Simulation summary

- 4H-silicon carbide, Be(C), 4H polytype, charge +3, spin 1/2, on the quasi-cubic site of C, about C1 symmetry, nucleus: C with 4 Si at 1.84 to 1.90 Å, 3.64 Å from the atom with the most spin: DD-PBE0 on HSE06 geometries isotropic HFCC for ¹³C 14.7 MHz, dipolar ¹³C hyperfine coupling constant T (A∥ = a_iso + 2T) 2.68 MHz, local spin population from Voronoi analysis 0.026 electrons